Simulation summary

InAl2GaO6 (R3, rhombohedral) / LDA (remark: doubtful: it includes the strain energy of another functional's geometry) / mixing enthalpy with respect to R3 InGa3O6 and R3 InAl3O6 -2.620 meV per atom
InAlGa2O6 (R3, rhombohedral) / SCAN (remark: doubtful: it includes the strain energy of another functional's geometry) / mixing enthalpy with respect to R3 InGa3O6 and R3 InAl3O6 -3.135 meV per atom